Calculated properties

r²SCAN-L predicts that PdCu4Sn (F-43m) has a formation energy of 0.0 eV/atom.

r²SCAN+SOC predicts that Ta4AuSiC2 (P-6m2) has a formation energy of -0.5 eV/atom.